Computed values

GFN1-xTB (tight binding) predicts that Ti4NbC4 [I4/m, No. 87] (remark: without LO-TO splitting) has a top zone-centre optical mode of 594 cm⁻¹.